First-principles data

Cu3Sn (100) in I4/mmm (3.8 Å thin film) was studied in r2SCAN, where its work function Φ equals 4.36 eV.

Within r2SCAN, FeN2 in Pnnm (remark: doubtful: it relaxed to a cell whose proportions differ from the given one's by over 8%) is found to have an E_form of 0.15 eV/atom.

Within WC, MgZr3 in Fmmm is found to have a density of states N(E) averaged over approximately E_F ± 0.4 eV of 1.019 states/eV per atom.

Within rVV10, a 2D slab of W2ReS3Se3 in Cm (1 layer thick) is found to have an E_form of -0.41 eV/atom.